Relaxed structures from a DFT study of these cases:
- an O vacancy near the interface of amorphous HfO2 on amorphous InGaZn4O7
- an O vacancy with added N near the interface of amorphous HfO2 on amorphous InGaZn4O7

They can include metastable forms and reference structures, such as a clean host or a free molecule. Learned potentials proposed many of the starting structures, and made any amorphous part.

A periodic cell (Ga11Hf40In11NO156Zn44, charge +4, net moment 1 μB), relaxed in r2SCAN:
263
Lattice="11 0 0 0 11 0 0 0 26.5684" pbc="T T T"
O 4.421 8.692 0.156
O 3.029 6.54 0.608
O 0.078 7.241 0.63
In 1.48 2.632 0.865
O 6.853 8.949 0.87
O 9.771 9.56 0.868
Zn 7.418 7.085 1.112
O 1.958 10.071 1.095
Zn 0.111 10.908 1.117
O 6.236 5.548 1.271
Zn 5.978 1.846 1.362
Zn 2.922 8.402 1.443
O 5.302 0.008 1.54
O 1.357 4.577 1.498
In 8.009 10.527 1.582
Zn 4.455 5.955 1.902
O 10.873 1.641 2.048
Zn 3.423 0.136 2.062
Zn 10.199 7.928 2.223
O 7.818 1.47 2.262
O 5.312 3.297 2.42
O 2.629 1.863 2.456
Zn 5.626 9.116 2.46
O 8.874 4.136 2.68
Zn 6.891 4.352 2.687
Ga 9.293 2.384 2.8
O 8.45 7.27 2.801
O 4.309 7.799 2.802
Zn 1.497 5.184 3.285
O 3.489 5.435 3.606
O 7.086 9.95 3.567
Zn 1.005 1.854 3.722
In 3.753 3.212 3.723
O 0.099 6.454 3.7
O 10.324 9.149 3.908
O 3.971 10.549 3.919
In 9.026 5.691 4.133
Zn 5.772 0.203 4.33
O 9.946 1.859 4.521
O 1.747 3.511 4.476
Ga 3.732 7.097 4.483
O 2.226 8.303 4.496
Zn 8.222 8.664 4.454
O 7.043 4.877 4.608
Zn 10.158 10.924 4.675
Ga 0.443 7.901 4.781
O 1.278 0.283 5.044
O 5.062 2.041 4.975
Ga 2.735 10.004 5.101
Zn 6.378 3.349 5.491
O 8.259 7.174 5.69
O 5.046 7.357 5.728
O 10.004 4.904 5.885
Zn 0.995 4.615 5.968
Zn 9.531 3.017 6.114
Zn 6.519 6.107 6.119
O 8.899 10.383 6.059
O 2.276 5.988 6.406
O 5.987 10.808 6.358
Ga 1.201 1.319 6.606
O 0.11 7.895 6.577
Zn 4.689 1.31 6.732
O 7.736 2.397 6.73
Zn 5.346 8.961 6.755
O 3.259 9.455 6.82
Ga 7.672 0.484 6.871
O 5.355 4.44 6.919
O 0.405 2.908 6.975
In 9.45 6.504 7.32
Zn 10.175 9.506 7.262
O 2.874 1.116 7.355
Zn 3.71 5.238 7.431
Zn 1.969 7.551 7.582
O 0.279 0.106 7.689
O 7.591 5.502 8.039
Ga 2.604 10.406 8.349
O 6.334 8.297 8.415
O 5.207 1.978 8.524
In 6.596 3.596 8.466
O 7.742 0.256 8.68
O 9.436 8.331 8.682
Zn 0.566 3.819 8.775
O 10.631 5.527 8.777
O 3.608 6.802 8.849
O 2.542 4.048 8.988
O 1.601 8.931 8.959
Zn 3.324 2.288 9.188
Ga 0.18 0.837 9.39
Zn 4.606 8.338 9.468
O 4.172 10.217 9.508
Zn 5.774 0.478 9.566
In 6.646 6.42 9.663
In 7.787 9.341 9.652
O 1.998 0.748 9.755
O 10.519 2.468 9.786
O 5.368 4.776 10.157
In 10.944 8.811 10.239
Zn 8.348 1.267 10.425
O 7.362 2.976 10.448
In 3.337 5.436 10.42
O 10.098 10.757 10.36
Ga 10.126 5.872 10.482
O 8.306 6.058 10.983
O 6 8.006 11.005
O 6.937 10.873 10.998
O 4.089 1.87 11.153
O 0.456 6.995 11.187
In 3.177 10.884 11.31
O 8.957 8.735 11.376
Zn 5.615 3.192 11.476
Zn 8.379 4.174 11.68
O 10.388 4.466 11.671
Zn 10.689 2.536 11.753
O 1.51 9.772 11.984
O 2.404 4.544 12.146
O 3.642 6.87 12.068
Zn 2.007 7.944 12.244
Zn 2.78 2.666 12.304
Zn 9.4 10.398 12.273
O 9.152 1.335 12.43
Zn 7.812 7.652 12.387
Ga 5.009 7.98 12.639
O 4.494 9.944 12.671
O 1.073 1.789 12.823
Zn 0.743 5.501 12.755
Zn 6.387 10.625 12.807
O 5.06 3.866 13.278
O 8.046 3.762 13.516
O 6.413 6.858 13.46
O 6.438 1.397 13.637
Zn 3.617 5.256 13.571
Zn 0.88 10.534 13.733
Ga 8.197 1.973 13.902
Zn 6.555 4.928 13.906
O 1.486 7.098 13.865
O 7.316 9.279 13.889
O 10.121 9.566 13.916
O 3.206 2.055 14.253
O 0.237 4.118 14.306
O 9.975 5.944 14.31
O 4.453 8.173 14.524
Zn 10.822 7.849 14.569
Zn 3.93 10.12 14.608
Hf 1.355 2.383 14.835
Hf 5.093 2.149 14.923
N 10.563 4.96 15.069
O 2.086 9.618 15.064
O 0.645 0.719 15.416
O 8.724 0.95 15.42
O 3.058 5.643 15.392
Hf 8.669 9.846 15.438
Hf 6.325 7.747 15.476
O 6.742 5.641 15.737
Hf 2.621 7.614 15.701
O 4.674 0.368 15.835
O 8.464 7.681 15.809
O 4.755 3.789 16.025
Hf 8.803 5.668 16.217
O 8.383 3.685 16.295
O 0.693 7.467 16.324
O 6.801 9.637 16.438
O 6.487 2.017 16.627
O 1.681 3.297 16.63
O 10.247 9.567 16.623
O 4.915 7.355 16.868
Hf 1.218 10.396 16.977
Hf 3.2 4.57 17.132
Hf 6.427 4.079 17.265
Hf 8.781 1.971 17.352
O 2.683 8.895 17.418
Hf 5.949 0.172 17.468
O 2.148 0.871 17.844
O 9.986 5.939 17.817
Hf 10.541 7.863 17.933
O 10.464 0.857 18.005
O 7.579 5.588 18.099
O 2.811 6.246 18.194
O 10.149 3.29 18.331
O 7.843 0.413 18.399
Hf 0.968 2.326 18.475
O 4.811 4.284 18.471
Hf 4.114 7.958 18.544
O 4.916 9.914 18.705
O 7.627 3.105 18.765
O 8.846 8.717 18.807
O 0.404 9.579 18.824
O 2.329 3.826 19.095
O 5.286 1.556 19.223
Hf 9.002 4.726 19.282
Hf 9.581 10.598 19.505
O 0.597 7.193 19.587
O 5.761 7.544 19.826
Hf 4.208 3.242 20.125
Hf 1.854 5.662 20.096
Hf 7.727 7.959 20.319
O 2.539 10.438 20.334
O 3.064 7.617 20.424
Hf 4.492 10.972 20.406
O 0.892 1.982 20.477
O 9.144 1.357 20.569
Hf 7.213 2.026 20.581
O 10.927 4.688 20.568
O 8.899 6.421 20.609
Hf 1.263 8.881 20.606
O 5.916 3.578 21.022
O 8.523 3.838 21.124
O 3.54 4.959 21.131
O 10.962 10.454 21.105
O 6.38 0.298 21.199
O 8.542 9.636 21.174
O 3.546 1.616 21.263
Hf 10.324 2.754 21.537
Hf 4.82 7.505 21.73
Hf 1.772 0.648 21.898
O 4.738 9.546 21.876
Hf 10.21 5.911 22.211
O 1.412 6.047 22.202
O 10.796 7.99 22.168
O 6.83 8.128 22.198
O 5.807 5.965 22.64
O 1.801 9.522 22.569
O 7.365 2.269 22.711
Hf 6.861 4.248 22.791
Hf 6.586 10.139 22.85
O 10.972 1.263 22.872
Hf 9.922 9.94 22.901
O 1.907 3.279 23.031
O 10.405 4.013 23.149
Hf 3.114 4.777 23.155
O 8.4 5.749 23.222
O 3.55 7.229 23.275
O 8.333 0.017 23.515
Hf 1.481 7.741 23.528
O 4.743 3.604 23.605
O 2.384 0.829 23.888
O 8.783 8.526 23.971
O 5.722 0.488 24.178
Hf 7.202 7.152 24.167
Hf 0.653 2.466 24.504
O 5.934 8.829 24.508
O 0.009 6.761 24.632
O 0.056 9.629 24.63
Hf 7.712 1.637 24.69
Hf 4.16 1.984 24.769
O 7.456 3.851 24.8
Zn 9.368 4.215 24.923
O 2.513 5.741 24.854
O 9.577 2.142 24.973
O 2.316 8.505 25.211
O 5.685 6.183 25.262
Hf 4.011 7.247 25.421
Hf 2.018 10.489 25.455
O 2.579 2.883 25.643
Hf 9.92 8.178 25.703
O 0.156 4.086 25.764
O 3.82 0.229 25.922
O 8.326 6.948 25.922
O 0.797 0.998 26.109
O 5.583 2.546 26.1
Hf 5.632 10.206 26.086
O 7.385 0.331 26.246
Zn 6.104 4.469 26.161
Hf 1.169 5.747 26.421

A periodic cell (Ga11Hf40In11NO156Zn44, charge +5), relaxed in HSE06:
263
Lattice="11 0 0 0 11 0 0 0 26.5684" pbc="T T T"
O 4.418 8.666 0.118
O 3.016 6.514 0.579
O 0.06 7.226 0.599
In 1.461 2.624 0.861
O 6.824 8.967 0.894
O 9.753 9.558 0.86
Zn 7.402 7.103 1.11
O 1.948 10.064 1.083
Zn 0.098 10.905 1.113
O 6.21 5.572 1.279
Zn 5.957 1.848 1.4
Zn 2.912 8.39 1.396
O 5.269 0.009 1.537
O 1.333 4.565 1.475
In 7.998 10.524 1.581
Zn 4.43 5.977 1.91
O 10.868 1.642 2.042
Zn 3.394 0.144 2.074
O 7.827 1.46 2.247
Zn 10.195 7.918 2.21
O 2.62 1.884 2.445
O 5.329 3.303 2.472
Zn 5.599 9.146 2.487
O 8.872 4.142 2.683
Zn 6.89 4.386 2.695
Ga 9.288 2.392 2.783
O 8.451 7.261 2.797
O 4.273 7.825 2.788
Zn 1.491 5.193 3.254
O 3.476 5.455 3.606
O 7.077 9.962 3.572
Zn 0.995 1.877 3.721
In 3.742 3.225 3.719
O 0.098 6.472 3.69
O 10.315 9.162 3.904
O 3.962 10.562 3.929
In 9.034 5.693 4.13
Zn 5.76 0.218 4.354
Zn 8.224 8.649 4.413
O 9.947 1.882 4.501
O 1.75 3.531 4.458
Ga 3.715 7.122 4.47
O 2.213 8.322 4.52
O 7.061 4.89 4.611
Zn 10.15 10.945 4.665
Ga 0.43 7.914 4.776
O 5.041 2.073 4.988
O 1.279 0.309 5.054
Ga 2.723 10.023 5.107
Zn 6.367 3.375 5.497
O 8.265 7.182 5.685
O 5.041 7.394 5.697
O 10.01 4.926 5.88
Zn 1.001 4.627 5.953
Zn 9.537 3.035 6.097
Zn 6.513 6.139 6.077
O 8.917 10.446 6.072
O 2.273 6 6.41
O 5.995 10.839 6.371
Ga 1.206 1.332 6.617
O 0.102 7.909 6.57
Zn 4.686 1.335 6.738
O 7.739 2.428 6.733
Zn 5.342 8.984 6.749
O 3.252 9.486 6.825
Ga 7.678 0.525 6.874
O 5.378 4.49 6.927
O 0.409 2.919 6.972
Zn 10.177 9.531 7.238
In 9.447 6.509 7.311
O 2.876 1.139 7.369
Zn 3.717 5.268 7.425
Zn 1.978 7.581 7.56
O 0.321 0.111 7.714
O 7.612 5.517 8.073
O 6.335 8.32 8.425
Ga 2.592 10.43 8.354
O 5.225 2.021 8.519
In 6.609 3.631 8.457
O 7.76 0.285 8.68
O 9.419 8.353 8.65
Zn 0.575 3.851 8.761
O 10.6 5.539 8.798
O 3.623 6.827 8.843
O 2.551 4.075 8.995
O 1.615 8.942 8.97
Zn 3.332 2.312 9.173
Ga 0.207 0.859 9.407
Zn 5.775 0.499 9.535
Zn 4.607 8.366 9.465
O 4.173 10.244 9.502
In 7.785 9.37 9.621
In 6.65 6.442 9.657
O 2.018 0.77 9.773
O 10.558 2.493 9.801
O 5.375 4.814 10.173
In 10.913 8.801 10.159
Zn 8.323 1.298 10.424
O 7.359 3.013 10.446
In 3.358 5.472 10.397
O 10.151 10.749 10.358
Ga 10.103 5.891 10.497
O 8.293 6.079 10.993
O 5.989 8.002 11.005
O 6.936 10.89 10.973
O 4.098 1.893 11.147
O 0.428 7.043 11.163
O 8.923 8.76 11.334
In 3.213 10.912 11.302
Zn 5.605 3.222 11.471
Zn 10.69 2.593 11.749
Zn 8.351 4.206 11.686
O 10.373 4.535 11.751
O 3.6 6.915 12.05
O 1.574 9.846 12.046
O 2.447 4.587 12.117
Zn 9.431 10.413 12.223
Zn 2.793 2.71 12.266
Zn 1.97 7.993 12.258
O 9.169 1.364 12.396
Zn 7.777 7.681 12.356
Ga 4.984 7.991 12.609
Zn 0.805 5.579 12.702
O 4.506 9.953 12.658
Zn 6.385 10.631 12.772
O 1.079 1.958 12.867
O 5.059 3.859 13.315
O 8.038 3.777 13.528
O 6.396 6.859 13.456
O 6.478 1.393 13.621
Zn 3.639 5.291 13.556
Zn 0.888 10.46 13.765
Ga 8.219 1.978 13.87
O 1.399 7.12 13.861
O 7.282 9.299 13.904
O 10.093 9.578 13.883
Zn 6.546 4.938 13.958
O 3.297 1.826 14.19
O 0.573 4.187 14.298
O 4.426 8.174 14.477
Zn 3.907 10.136 14.581
O 10.06 5.533 14.709
Zn 10.88 7.969 14.713
Hf 1.515 2.263 14.844
Hf 5.142 2.104 14.917
N 10.664 4.521 15.077
O 2.098 9.564 15.133
O 0.666 0.655 15.367
O 8.749 0.959 15.392
O 3.091 5.639 15.389
Hf 6.268 7.797 15.422
Hf 8.666 9.853 15.414
O 8.474 7.633 15.64
O 4.753 0.315 15.829
O 6.601 5.681 15.819
Hf 2.677 7.606 15.779
O 4.723 3.69 16.07
O 8.35 3.743 16.32
Hf 8.598 5.747 16.382
O 0.742 7.319 16.357
O 10.295 9.455 16.541
O 6.844 9.585 16.451
O 6.53 1.99 16.62
O 1.697 3.285 16.606
O 4.799 7.475 16.809
Hf 1.212 10.404 17.008
Hf 3.195 4.56 17.135
Hf 8.797 1.979 17.331
Hf 6.385 4.003 17.317
Hf 5.986 0.146 17.475
O 2.607 8.878 17.512
O 2.177 0.897 17.787
O 10.498 0.839 17.935
O 9.935 5.95 17.85
Hf 10.612 7.83 17.952
O 7.52 5.559 18.174
O 2.834 6.243 18.195
O 7.898 0.374 18.326
O 10.156 3.276 18.329
Hf 0.973 2.318 18.46
O 4.794 4.3 18.494
Hf 4.106 7.97 18.575
O 4.926 9.915 18.699
O 7.635 3.071 18.77
O 8.87 8.655 18.774
O 0.379 9.587 18.826
O 2.328 3.823 19.077
O 5.298 1.556 19.205
Hf 9.018 4.697 19.324
Hf 9.582 10.572 19.496
O 0.634 7.193 19.595
O 5.763 7.562 19.824
Hf 4.213 3.232 20.138
Hf 1.858 5.646 20.105
Hf 7.746 7.937 20.311
O 2.557 10.439 20.325
O 0.912 1.958 20.449
O 3.077 7.597 20.442
Hf 4.508 10.985 20.396
O 9.161 1.32 20.548
Hf 7.249 2.043 20.627
O 10.937 4.693 20.568
Hf 1.281 8.891 20.609
O 8.888 6.388 20.665
O 5.913 3.566 21.058
O 8.587 3.765 21.086
O 3.518 4.916 21.144
O 8.6 9.602 21.115
O 10.987 10.446 21.101
O 6.396 0.301 21.192
O 3.561 1.61 21.258
Hf 10.356 2.731 21.521
Hf 4.829 7.524 21.734
Hf 1.781 0.641 21.906
O 4.728 9.566 21.878
O 10.832 7.972 22.148
O 1.413 6.008 22.215
O 6.84 8.17 22.185
Hf 10.193 5.887 22.265
O 5.85 5.999 22.591
O 1.821 9.508 22.559
O 7.382 2.287 22.724
O 10.974 1.239 22.857
Hf 6.679 4.199 22.931
Hf 9.927 9.906 22.869
Hf 6.526 10.16 22.872
O 1.885 3.213 22.985
O 10.425 3.984 23.134
Hf 3.023 4.747 23.145
O 8.385 5.65 23.315
O 3.562 7.214 23.274
Hf 1.489 7.727 23.522
O 8.319 10.968 23.49
O 4.714 3.623 23.629
O 2.371 0.809 23.896
O 8.827 8.47 23.919
Hf 7.212 7.159 24.14
O 5.717 0.519 24.199
Hf 0.629 2.45 24.503
O 5.96 8.846 24.506
O 10.988 6.743 24.59
O 0.058 9.615 24.611
Hf 7.752 1.585 24.682
Hf 4.126 1.973 24.821
O 2.475 5.741 24.829
O 7.398 3.743 24.88
Zn 9.319 4.208 24.873
O 9.592 2.116 24.953
O 5.688 6.151 25.209
O 2.309 8.483 25.205
Hf 4.003 7.21 25.408
Hf 1.999 10.47 25.451
O 2.515 2.896 25.617
O 0.109 4.083 25.743
Hf 9.92 8.172 25.686
O 3.803 0.214 25.915
O 8.298 7.002 25.919
O 0.791 0.988 26.108
Hf 5.618 10.2 26.109
O 5.424 2.581 26.193
Zn 6.066 4.46 26.211
O 7.369 0.338 26.253
Hf 1.138 5.721 26.399

A periodic cell (Ga11Hf40In11NO156Zn44, charge +4, net moment 1 μB), relaxed in HSE06:
263
Lattice="11 0 0 0 11 0 0 0 26.5684" pbc="T T T"
O 4.42 8.686 0.129
O 3.02 6.537 0.586
O 0.07 7.24 0.62
In 1.473 2.634 0.86
O 6.838 8.963 0.879
O 9.759 9.568 0.868
Zn 7.41 7.094 1.108
O 1.953 10.079 1.079
Zn 0.104 10.917 1.104
O 6.217 5.561 1.273
Zn 5.971 1.85 1.373
Zn 2.913 8.405 1.401
O 5.278 0.014 1.53
O 1.348 4.576 1.477
In 7.999 10.528 1.575
Zn 4.439 5.982 1.901
O 10.877 1.651 2.042
Zn 3.404 0.15 2.069
O 7.835 1.463 2.243
Zn 10.198 7.923 2.223
O 2.625 1.885 2.447
O 5.327 3.292 2.455
Zn 5.609 9.145 2.463
O 8.872 4.138 2.689
Zn 6.888 4.376 2.693
Ga 9.295 2.39 2.788
O 8.453 7.26 2.799
O 4.283 7.827 2.787
Zn 1.498 5.192 3.26
O 3.488 5.456 3.604
O 7.08 9.959 3.565
Zn 1.002 1.874 3.724
In 3.751 3.224 3.718
O 0.101 6.464 3.703
O 10.323 9.155 3.912
O 3.959 10.561 3.926
In 9.03 5.69 4.134
Zn 5.759 0.208 4.353
Zn 8.225 8.653 4.423
O 9.951 1.872 4.504
O 1.756 3.531 4.458
Ga 3.729 7.123 4.467
O 2.22 8.316 4.524
O 7.054 4.882 4.611
Zn 10.156 10.936 4.681
Ga 0.437 7.906 4.786
O 5.042 2.069 4.989
O 1.281 0.303 5.056
Ga 2.729 10.019 5.113
Zn 6.372 3.366 5.508
O 8.267 7.176 5.686
O 5.05 7.387 5.699
O 10.004 4.914 5.88
Zn 0.997 4.618 5.959
Zn 9.538 3.023 6.106
Zn 6.516 6.127 6.093
O 8.909 10.422 6.072
O 2.267 5.987 6.424
O 5.993 10.83 6.365
Ga 1.205 1.322 6.625
O 0.098 7.901 6.575
Zn 4.686 1.328 6.742
O 7.74 2.411 6.733
Zn 5.341 8.975 6.762
O 3.263 9.482 6.828
Ga 7.674 0.506 6.883
O 5.373 4.476 6.932
O 0.413 2.914 6.972
In 9.449 6.505 7.315
Zn 10.169 9.518 7.26
O 2.874 1.123 7.367
Zn 3.71 5.252 7.439
Zn 1.959 7.552 7.59
O 0.293 0.11 7.705
O 7.611 5.512 8.059
O 6.336 8.314 8.427
Ga 2.604 10.415 8.364
O 5.218 2.006 8.524
In 6.6 3.623 8.471
O 7.751 0.265 8.685
O 9.423 8.343 8.676
Zn 0.573 3.836 8.777
O 10.632 5.548 8.78
O 3.618 6.82 8.852
O 2.558 4.065 8.999
O 1.595 8.939 8.966
Zn 3.332 2.302 9.202
Ga 0.198 0.843 9.404
Zn 4.613 8.354 9.485
O 4.165 10.231 9.524
Zn 5.766 0.499 9.568
In 7.783 9.363 9.649
In 6.669 6.441 9.66
O 2.012 0.757 9.761
O 10.54 2.473 9.785
O 5.397 4.806 10.161
In 10.921 8.807 10.207
Zn 8.342 1.279 10.439
O 7.366 2.993 10.431
In 3.38 5.453 10.407
O 10.136 10.754 10.374
Ga 10.126 5.888 10.483
O 8.315 6.085 10.976
O 6.014 8.012 11.003
O 6.936 10.889 10.989
O 4.108 1.882 11.158
O 0.44 7.023 11.193
In 3.179 10.921 11.321
O 8.944 8.761 11.354
Zn 5.637 3.206 11.488
Zn 8.381 4.2 11.659
O 10.386 4.491 11.668
Zn 10.698 2.557 11.751
O 3.641 6.916 12.03
O 1.541 9.814 12.018
O 2.463 4.584 12.123
Zn 2.005 7.971 12.231
Zn 9.437 10.401 12.277
O 9.162 1.341 12.428
Zn 2.861 2.71 12.368
Zn 7.802 7.684 12.38
Ga 5.01 8.003 12.619
Zn 0.842 5.515 12.709
O 4.5 9.966 12.658
O 1.12 1.92 12.808
Zn 6.387 10.661 12.8
O 5.04 3.877 13.288
O 7.968 3.773 13.466
O 6.408 6.869 13.454
O 6.453 1.417 13.649
Zn 3.636 5.298 13.574
Zn 0.889 10.338 13.8
Ga 8.219 2.009 13.896
Zn 6.532 4.949 13.935
O 1.491 7.177 13.876
O 7.29 9.298 13.891
O 10.101 9.467 13.912
O 3.205 2.026 14.284
N 10.965 4.803 14.365
O 4.451 8.178 14.484
Zn 10.768 7.698 14.634
Zn 3.947 10.133 14.592
O 10.628 3.58 14.663
O 10.018 5.707 14.673
Hf 1.29 2.3 14.83
Hf 5.086 2.141 14.925
O 2.147 9.607 15.141
O 0.633 0.615 15.367
O 8.727 0.954 15.405
O 3.068 5.649 15.393
Hf 6.294 7.784 15.442
Hf 8.681 9.845 15.422
Hf 2.644 7.622 15.732
O 8.464 7.655 15.704
O 4.721 0.348 15.832
O 6.653 5.676 15.788
O 4.746 3.759 16.05
O 8.342 3.718 16.311
Hf 8.678 5.696 16.291
O 0.724 7.442 16.361
O 6.831 9.611 16.443
O 6.497 2.009 16.64
O 1.685 3.281 16.61
O 10.236 9.526 16.628
O 4.836 7.439 16.822
Hf 1.208 10.381 17.002
Hf 3.182 4.555 17.117
Hf 8.78 1.978 17.33
Hf 6.396 4.045 17.302
Hf 5.971 0.157 17.465
O 2.636 8.882 17.497
O 2.139 0.875 17.818
O 9.954 5.936 17.818
Hf 10.563 7.843 17.948
O 10.468 0.856 17.975
O 7.537 5.571 18.152
O 2.825 6.23 18.206
O 10.141 3.285 18.325
O 7.866 0.4 18.367
Hf 0.962 2.326 18.455
O 4.783 4.279 18.482
Hf 4.102 7.962 18.554
O 4.925 9.914 18.702
O 7.628 3.087 18.77
O 8.847 8.685 18.803
O 0.381 9.577 18.837
O 2.318 3.819 19.086
O 5.287 1.554 19.222
Hf 9 4.71 19.298
Hf 9.575 10.587 19.492
O 0.609 7.188 19.595
O 5.758 7.557 19.832
Hf 4.199 3.232 20.128
Hf 1.859 5.654 20.091
Hf 7.732 7.947 20.319
O 2.545 10.431 20.332
O 3.067 7.605 20.436
Hf 4.497 10.975 20.396
O 0.893 1.972 20.461
O 9.145 1.336 20.56
Hf 7.222 2.031 20.593
O 10.923 4.688 20.565
O 8.892 6.403 20.633
Hf 1.268 8.881 20.607
O 5.906 3.563 21.036
O 8.538 3.804 21.108
O 3.524 4.934 21.131
O 8.568 9.617 21.15
O 10.97 10.448 21.105
O 6.383 0.294 21.189
O 3.544 1.606 21.255
Hf 10.329 2.739 21.52
Hf 4.824 7.52 21.729
Hf 1.767 0.642 21.89
O 4.733 9.557 21.88
Hf 10.203 5.891 22.22
O 1.409 6.029 22.207
O 10.809 7.975 22.162
O 6.832 8.15 22.196
O 5.823 5.984 22.613
O 1.8 9.513 22.564
O 7.369 2.268 22.712
Hf 6.778 4.222 22.845
O 10.978 1.266 22.858
Hf 9.92 9.912 22.88
Hf 6.556 10.152 22.856
O 1.916 3.265 23.029
O 10.419 3.999 23.131
Hf 3.087 4.779 23.146
O 8.392 5.699 23.261
O 3.553 7.218 23.271
Hf 1.481 7.731 23.524
O 8.328 10.987 23.506
O 4.742 3.622 23.614
O 2.371 0.826 23.883
O 8.808 8.495 23.948
O 5.724 0.506 24.186
Hf 7.21 7.157 24.151
Hf 0.648 2.467 24.496
O 5.951 8.843 24.504
O 0.009 6.76 24.629
O 0.054 9.622 24.623
Hf 7.736 1.611 24.677
Hf 4.142 1.987 24.785
O 7.428 3.796 24.828
O 2.498 5.749 24.841
Zn 9.347 4.209 24.886
O 9.586 2.134 24.953
O 5.687 6.179 25.235
O 2.32 8.505 25.197
Hf 4.006 7.238 25.409
Hf 2.007 10.489 25.441
O 2.551 2.885 25.637
O 0.136 4.09 25.748
Hf 9.922 8.18 25.699
O 3.812 0.224 25.9
O 8.315 6.977 25.92
O 0.795 1.002 26.102
O 5.496 2.57 26.142
Hf 5.625 10.21 26.091
O 7.373 0.344 26.248
Zn 6.083 4.47 26.172
Hf 1.151 5.741 26.402
